First-principles data

Calculations on As substituting for Si at the Σ9 (221)[1-10] symmetric tilt grain boundary in diamond-cubic Si (substituting on the most open Si site, charge +1, one solute atom per 1.33 nm²) with r²SCAN (remark: not checked against measurements; no finite-size charge correction) yield a segregation energy ΔE_seg from a bulk Si substitutional site (negative if bound) of -0.10 eV.